α-quartz SiO2 (#154), F_i-F_i, charge -1, spin 1/2, about C1 symmetry, nucleus: O with 2 Si at 1.61 to 1.62 Å, 2.61 Å from the atom with the most spin | PBEsol on HSE06 geometries (remark: this charge is never the stable one; HSE06, which gave the structure, may spread the hole too far) | Fermi contact hyperfine coupling a_iso of ¹⁷O -8.86 MHz | anisotropic part b of the ¹⁷O hyperfine interaction (A∥ = a_iso + 2b) -5.37 MHz | ¹⁷O quadrupole coupling constant -5.12 MHz | spin-up minus spin-down electron count in the atom's Voronoi cell 0.032 electrons
ferroelectric orthorhombic HfO2, C_O defect, charge -1, spin 1/2, on the O site with 4 Hf at a mean 2.18 Å, about C1 symmetry, nucleus: O with 4 Hf at 2.12 to 2.26 Å, 2.53 Å from the atom with the most spin | DD-PBE0 on HSE06 geometries (remark: the electron may be partly the host's own) | Fermi contact hyperfine coupling a_iso of ¹⁷O -32.7 MHz | anisotropic part b of the ¹⁷O hyperfine interaction (A∥ = a_iso + 2b) -10.4 MHz | ¹⁷O quadrupole coupling constant -1.12 MHz | spin-up minus spin-down electron count in the atom's Voronoi cell 0.067 electrons